BaHBr2 in No. 10; PBEsol; B0 28 GPa
BaScSiF in No. 129, +0.75% biaxial strain in the (100) plane; GW (G₀W₀@r²SCAN); calculated energy band gap 1.7 eV
Cs2AuAs in No. 63, at 4 GPa; PBEsol (remark: doubtful); static k value 13
SrHgSn in P63mc; PET-OMat-S (machine-learned potential); min. optical phonon freq. at Γ (imag. as negative) 53.77 cm^-1
barium zinc tungstate in No. 225, +3.6% biaxial strain in the (110) plane; PBEsol; strain energy 25.32 meV/atom; average in-plane stress (σxx + σyy)/2 (tensile > 0) 8.079 GPa
Ta2RhAl3 in No. 194; mBEEF; electronic DOS in a window of about ±0.4 eV centered on the Fermi energy 0.535 states/eV per atom
LaZn3Ge in No. 8, on the lattice of LaAu3Ge; BEEF-vdW (remark: doubtful: it relaxed to a cell whose proportions differ from the given one's by over 8%); electronic DOS in a window of about ±0.2 eV centered on the Fermi energy 0.589 states/eV per atom
Ti2TaMo3 in No. 65, -1% uniaxial strain along [100]; EAM (force field); min. optical phonon freq. at Γ (imag. as negative) 95.57 cm^-1
MgPb4TeS3Se in No. 8; r2SCAN; hole effective mass mh* harmonically averaged over directions 0.268 m₀; highest zone-center phonon frequency of the computed cell 230.1 cm^-1; alloy formation enthalpy from the C2/m parent compounds MgPb4S4Se and MgPb4Te4Se 25.06 meV/atom
VTi3Si2Ge2 in No. 6, on the lattice of ZrTi3Si2Ge2; rMS-RPBEl; electronic DOS in a window of about ±0.2 eV centered on the Fermi energy 0.632 states/eV per atom
CdAl4As4S in No. 160, +0.5% biaxial strain in the (10-10) plane; PBEsol; out-of-plane strain ε⊥ for the (10-10) orientation -0.371 %
nickel(II) telluride in No. 166, +2% uniaxial strain along [1-100], other dimensions held; HSE06+D3(BJ); calculated energy band gap 0.0 eV
Na3WO3F3 in R3, +2.4% uniaxial strain along [0001], other dimensions held; r2SCAN (remark: without LO-TO splitting); maximum zone-center phonon frequency (no LO-TO splitting) 930 cm^-1
Ba5SrSe2Te4 in C2/m; r2SCAN (remark: doubtful); effective mass of electrons 0.40 m₀
RbLiCdSe2 in No. 119; PET-MAD-S 1.6+D3(BJ) (machine-learned potential); isotropic shear modulus μ (Hill approximation) 14.51 GPa; VRH-averaged elastic modulus E 36.57 GPa; elastic tensor component C11 59.16 GPa; elastic tensor component C12 8.70 GPa; elastic tensor component C13 12.78 GPa; elastic tensor component C33 43.39 GPa
W3Te5Se in No. 8, on the lattice of W3Te5S; PBE0-1/3; calculated Eg (direct) 2.654 eV